Calculations on Ag3CuAl4 (P4/mmm) with PET-OMAD-S (machine-learned potential) yield a volume of 15.4 Å³ per atom. Calculations on As3Ga7P3Sb (R3m, no. 160) with GFN1-xTB (tight binding) yield a volume of 24.0 Å³ per atom.